formula	space group	case	functional	substitution energy [eV]
In2Al3PAs4	I-4m2	Si replacing As (SiAs) (site 1 of 2), sublattice concentration 1/12	r²SCAN	2.11